Calculations on a Zn atom (bonded to 5 O; 3.11 Å from the defect) at interstitial H (charge -1; as H on metal; nearest metals In at 1.9 Å, In at 2.0 Å, Ga at 2.7 Å, Ga at 2.8 Å and Zn at 3.0 Å) in amorphous InGaZnO4 (cooled at 3 K/ps) with LAK on r2SCAN geometries (remark: such values missed their lab check; a learned potential made the glass; usually not the lowest form at this charge; the sign means little, as η is near 1) yield a ⁶⁷Zn C_Q of 19.5 MHz. With HSE06 on r2SCAN geometries, we obtain for a Zn atom (bonded to 4 O; 3.92 Å from the defect) at interstitial H (charge -1; as H on metal; nearest metals In at 1.8 Å, In at 2.0 Å, Zn at 3.0 Å, Zn at 3.0 Å and Zn at 3.2 Å) in a-In–Ga–Zn–O with cation ratio In:Ga:Zn = 1:1:4 (remark: such values missed their lab check; a learned potential made the glass; usually not the lowest form at this charge; includes a lasting rearrangement of the glass) a ⁶⁷Zn C_Q of 25.6 MHz. Calculations on a Zn atom (bonded to 4 O; 3.42 Å from the defect) at an O vacancy (charge +2; the missing O was bonded to 2 In and 2 Zn; nearest metals Zn at 2.1 Å, In at 2.1 Å, In at 2.5 Å, Zn at 2.7 Å and Zn at 3.3 Å) in a-In–Ga–Zn–O with cation ratio In:Ga:Zn = 1:1:2 with LAK on r2SCAN geometries (remark: such values missed their lab check; a learned potential made the glass) yield a ⁶⁷Zn C_Q of 28.8 MHz. With LAK on r2SCAN geometries, we obtain for a Zn atom (bonded to 4 O; 2.45 Å from the defect) at interstitial H (charge +1; as a hydroxyl; nearest metals Zn at 2.3 Å, Zn at 2.4 Å, In at 2.4 Å, Zn at 2.4 Å and In at 2.8 Å) in amorphous In-Zn oxide (In:Zn = 1:2) (remark: such values missed their lab check; a learned potential made the glass) a ⁶⁷Zn C_Q of -27.2 MHz. With LAK on r2SCAN geometries, we obtain for a Zn atom (bonded to 4 O; 3.64 Å from the defect) at interstitial H (charge -1; as H on metal; nearest metals In at 1.7 Å, Ga at 1.9 Å, Zn at 2.9 Å, Ga at 3.0 Å and Ga at 3.2 Å) in a-In–Ga–Zn–O with cation ratio In:Ga:Zn = 3:1:2 (remark: such values missed their lab check; a learned potential made the glass; usually not the lowest form at this charge) a ⁶⁷Zn C_Q of 17.1 MHz. Calculations on a Zn atom (bonded to 4 O at 1.94 to 2.11 Å) in a-In–Ga–Zn–O with cation ratio In:Ga:Zn = 5:1:3 (no defects, quench #3) with HSE06 on r2SCAN geometries (remark: such values missed their lab check; a learned potential made the glass) yield a ⁶⁷Zn C_Q of 15.0 MHz. With LAK on r2SCAN geometries, we obtain for a Zn atom (bonded to 4 O at 1.95 to 2.10 Å) in a-In–Ga–Zn–O with cation ratio In:Ga:Zn = 5:1:6 (no defects, quench #2) (remark: such values missed their lab check; a learned potential made the glass) a ⁶⁷Zn C_Q of -21.9 MHz. With r2SCAN with semicore states, we obtain for a Zn atom (bonded to 4 O at 1.91 to 2.14 Å) in In-Zn-O in the amorphous phase (In:Zn at. ratio 1:5) (no defects, quench #1) (remark: such values missed their lab check; a learned potential made the glass) a ⁶⁷Zn C_Q of 23.8 MHz. Calculations on a Zn atom (bonded to 5 O; 3.91 Å from the defect) at an O vacancy holding one H (charge -1; as H on metal; the missing O was bonded to 3 In; nearest metals In at 1.7 Å, In at 2.1 Å, In at 2.3 Å, Ga at 3.0 Å and Zn at 3.1 Å) in a-In–Ga–Zn–O with cation ratio In:Ga:Zn = 4:2:3 with LAK on r2SCAN geometries (remark: such values missed their lab check; a learned potential made the glass; it may ionize in a larger cell; metals trap two of the electrons, and in HSE06 such forms are almost never as stable as charge +1) yield a ⁶⁷Zn C_Q of -16.1 MHz. With LAK on r2SCAN geometries, we obtain for a Zn atom (bonded to 4 O at 1.91 to 2.10 Å) in amorphous In-Ga-Zn oxide (In:Ga:Zn = 1:2:1) (defect-free, quenched sample 2) (remark: such values missed their lab check; a learned potential made the glass) a ⁶⁷Zn C_Q of 20.2 MHz. Calculations on a Zn atom (neighbours O at 1.95, 1.95 and 2.00 Å; H at 1.58 Å; nearest metal Zn at 2.83 Å; 1.58 Å from the defect) at an O vacancy holding two H (charge 0; as two H on metals; the missing O was bonded to 1 In and 3 Zn; nearest metals Zn at 1.9 Å, Zn at 2.1 Å, Zn at 2.2 Å, In at 2.3 Å and Zn at 3.0 Å) in In-Zn-O in the amorphous phase (In:Zn at. ratio 1:3) with r2SCAN (remark: such values missed their lab check; a learned potential made the glass; the sign means little, as η is near 1) yield a ⁶⁷Zn C_Q of 18.5 MHz and an electric-field-gradient (EFG) asymmetry η of 0.94. Calculations on a Zn atom (bonded to 4 O; 3.74 Å from the defect) at an O vacancy holding one H (charge -1; as H on metal; the missing O was bonded to 2 Ga and 2 Zn; nearest metals Ga at 1.3 Å, Zn at 1.8 Å, Zn at 2.1 Å, Zn at 3.2 Å and Zn at 3.4 Å) in amorphous Ga-Zn oxide (Ga:Zn = 1:1) with LAK on r2SCAN geometries (remark: such values missed their lab check; a learned potential made the glass; metals trap two of the electrons, and in HSE06 such forms are almost never as stable as charge +1) yield a ⁶⁷Zn C_Q of 16.3 MHz. With HSE06 on r2SCAN geometries, we obtain for a Zn atom (bonded to 3 O; 3.66 Å from the defect) at an O vacancy holding one H (charge +1; as H on metal; the missing O was bonded to 4 Zn; nearest metals Zn at 1.8 Å, Zn at 1.9 Å, Zn at 1.9 Å, Zn at 2.7 Å and Ga at 3.8 Å) in Ga-Zn-O in the amorphous phase (Ga:Zn at. ratio 1:5) (remark: such values missed their lab check; a learned potential made the glass) a ⁶⁷Zn C_Q of 59.7 MHz. Calculations on a Zn atom (bonded to 4 O; to 5 O without the defect; 3.29 Å from the defect) at an O vacancy (charge +2; the missing O was bonded to 1 Ga and 3 Zn; nearest metals Ga at 2.1 Å, Zn at 2.4 Å, Zn at 2.4 Å, Zn at 2.6 Å and Zn at 2.9 Å) in amorphous In-Ga-Zn oxide (In:Ga:Zn = 1:3:6) with HSE06 on r2SCAN geometries (remark: such values missed their lab check; a learned potential made the glass; includes a lasting rearrangement of the glass) yield a ⁶⁷Zn C_Q of 5.6 MHz. Calculations on a Zn atom (bonded to 3 O; to 4 O without the defect; 3.20 Å from the defect) at interstitial H (charge -1; as a hydroxyl; nearest metals Ga at 2.7 Å, Zn at 2.7 Å, In at 2.9 Å, In at 2.9 Å and In at 3.1 Å) in a-In–Ga–Zn–O with cation ratio In:Ga:Zn = 2:2:1 with LAK on r2SCAN geometries (remark: such values missed their lab check; a learned potential made the glass; metals trap two of the electrons, and in HSE06 such forms are almost never as stable as charge +1) yield a ⁶⁷Zn C_Q of 19.4 MHz. Calculations on a Zn atom (bonded to 4 O; 3.53 Å from the defect) at an O vacancy holding one H (charge -1; as H on metal; the missing O was bonded to 3 Ga; nearest metals Ga at 1.3 Å, Ga at 2.0 Å, Ga at 2.4 Å, Ga at 3.0 Å and Ga at 3.5 Å) in Ga-Zn-O in the amorphous phase (Ga:Zn at. ratio 5:1) with r2SCAN (remark: such values missed their lab check; a learned potential made the glass; metals trap two of the electrons, and in HSE06 such forms are almost never as stable as charge +1) yield a ⁶⁷Zn C_Q of 21.8 MHz and an electric-field-gradient (EFG) asymmetry η of 0.87. Calculations on a Zn atom (bonded to 4 O at 1.88 to 2.24 Å) in amorphous Ga-Zn oxide (Ga:Zn = 1:2) (defect-free, quenched sample 1) with r2SCAN with semicore states (remark: such values missed their lab check; a learned potential made the glass) yield a ⁶⁷Zn C_Q of 32.5 MHz. Calculations on a Zn atom (bonded to 4 O; to 3 O without the defect; 2.38 Å from the defect) at interstitial H (charge -1; as a hydroxyl; nearest metals Zn at 2.4 Å, Ga at 2.5 Å, In at 2.7 Å, In at 2.7 Å and In at 2.7 Å) in a-In–Ga–Zn–O with cation ratio In:Ga:Zn = 2:1:3 with LAK on r2SCAN geometries (remark: such values missed their lab check; a learned potential made the glass; metals trap two of the electrons, and in HSE06 such forms are almost never as stable as charge +1; includes a lasting rearrangement of the glass) yield a ⁶⁷Zn C_Q of -13.1 MHz. Calculations on a Zn atom (bonded to 4 O; 3.73 Å from the defect) at an O vacancy holding one H (charge -1; as H on metal; the missing O was bonded to 3 In and 1 Ga; nearest metals Ga at 1.6 Å, In at 2.2 Å, In at 2.4 Å, In at 2.5 Å and Ga at 3.4 Å) in a-In–Ga–Zn–O with cation ratio In:Ga:Zn = 2:1:2 with HSE06 on r2SCAN geometries (remark: such values missed their lab check; a learned potential made the glass; the structure isn't a minimum in HSE06; it may ionize in a larger cell; metals trap two of the electrons, and in HSE06 such forms are almost never as stable as charge +1) yield a ⁶⁷Zn C_Q of 18.7 MHz. With HSE06 on r2SCAN geometries, we obtain for a Zn atom (bonded to 4 O; 3.53 Å from the defect) at interstitial H (charge -1; as H on metal; nearest metals Zn at 1.7 Å, In at 1.9 Å, Zn at 2.5 Å, Zn at 3.2 Å and In at 3.3 Å) in amorphous In-Zn oxide (In:Zn = 1:1) (remark: such values missed their lab check; a learned potential made the glass; usually not the lowest form at this charge) a ⁶⁷Zn C_Q of -23.6 MHz.